Compound	Functional	Remark	ΔE (surface-bond-breaking vs lowest-energy intact configuration) [eV]
5-atom tungsten cluster on the α-cristobalite SiO2(101) surface functionalized with 4.9 Si-CH3 groups/nm²	r2SCAN+rVV10	this method missed its lab check; reactions weren't searched for, so a lower one may exist	-1.45
Nb_3 on bare Si(100)-p(2×2) with tilted (buckled) dimers	r2SCAN+rVV10	this method missed its lab check; reactions weren't searched for, so a lower one may exist	-0.12